{"compound": "[Co(C5H10NO2S)(H2O)3]⁺(aq)", "system": "octahedral, quartet, ligand bound by 1 amine N, 1 carboxyl O and 1 thioether S; ligand, in any protonation state: L-methioninate", "method": "B3LYP-D4/C-PCM with no outer waters", "distance from the Co center to the coordinated carboxyl oxygen [angstrom]": 2.078, "bond length d(Co–N) to the amine donor [angstrom]": 2.120, "bond length from Co to the ligand's thioether S [Å]": 2.529, "min. Co–water bond length [angstrom]": 2.129, "length of the longest cobalt–water bond [angstrom]": 2.177}
{"compound": "amorphous InGaZnO4 of low density (4.75 g/cm³)", "system": "Zn atom (bonded to 3 O; 2.95 Å from the defect) at an O vacancy holding one H (charge -1; as H on metal; the missing O was bonded to 3 In; nearest metals In at 2.0 Å, In at 2.6 Å, In at 2.9 Å, Zn at 3.1 Å and In at 3.6 Å)", "method": "LAK on r2SCAN geometries", "remark": "such values missed their lab check; a learned potential made the glass; metals trap two of the electrons, and in HSE06 such forms are almost never as stable as charge +1", "zinc-67 quadrupolar coupling C_Q [MHz]": 52.7}
{"compound": "wurtzite-phase Al0.67Sc0.33N(0001) layer between two rhodium (111) contacts held at the same potential", "system": "8 cation planes thick, ordered alloy with zigzag chains of the rarer cation, fcc Rh strained to fit the film, abrupt single-domain model, planes counted from the interface that the polarization points away from", "method": "r2SCAN+rVV10", "remark": "not checked against measurements", "out-of-plane polar cation–anion displacement δz in cation plane 7 [angstrom]": 0.50, "out-of-plane polar cation–anion displacement δz in cation plane 8 [angstrom]": 0.55}
{"compound": "wurtzite GaN with B on 25% of the cation sites", "system": "stress-free, one quasi-random Ga36B12N48 cell", "method": "DFT-LDA", "remark": "not checked against measurements", "electromechanical coupling coefficient k_t² [%]": 0.0}
{"compound": "isolated system of one neutral beryllium atom and one neutral xenon atom", "system": "lowest electronic state found, relative to the separate atoms", "method": "scalar-relativistic CCSD(T)", "remark": "not checked against measurements", "interaction potential at an internuclear distance of 1.6 Å [eV]": 7.881, "interaction potential at an internuclear distance of 1.8 Å [eV]": 4.329, "interaction potential at an internuclear distance of 2 Å [eV]": 2.565, "interaction potential at an internuclear distance of 2.2 Å [eV]": 1.618, "interaction potential at an internuclear distance of 2.4 Å [eV]": 1.051, "interaction potential at an internuclear distance of 2.6 Å [eV]": 0.680}
{"compound": "aqueous [In(SO4)(H2O)5]⁺", "system": "octahedral, singlet, ligand bound by 1 sulfuryl O; ligand, in any protonation state: sulfate", "method": "B3LYP-D4/C-PCM with no outer waters", "highest normal-mode frequency (harmonic) [1/cm]": 3792}
{"compound": "pristine Mo(110) compared with an amorphous Si3N4 surface carrying 4.3 NH2 and 4.3 NH groups per nm²", "system": "initial uptake of bis(cyclopentadienyl)dihydridomolybdenum after the inhibitor bis(dimethylamino)dimethylsilane (100 Pa; a layer with a one-molecule gap in each cell wherever it stays), precursor at 10 Pa", "method": "transition-state theory on r2SCAN+rVV10 (no better than guessing on published processes)", "remark": "this method missed its lab check on sticking probabilities; first steps on ideal surfaces, not a film's selectivity; one patch of a glass that a learned potential made; the slab has a lower form; this approach missed its lab check on selectivity; uptake on Mo(110) may be too high", "log10 of the ratio of the uptake rate on Mo(110) to that on Si3N4 at 150 °C": 21.8, "log10 of the ratio of the uptake rate on Mo(110) to that on Si3N4 at 250 °C": 18.7, "log10 of the ratio of the uptake rate on Mo(110) to that on Si3N4 at 350 °C": 16.6}
{"compound": "diamond cubic Si", "space_group": "Fd-3m", "system": "interstitial Ar, neutral, 1e20 defects/cm³, 300 K, relaxation-time approximation", "method": "r2SCAN + T-matrix and Boltzmann transport", "remark": "this method missed its lab check", "50% accumulation frequency of the lattice thermal conductivity [THz]": 1.5, "MFP below which phonons contribute 50% of the lattice thermal conductivity [nm]": 1900}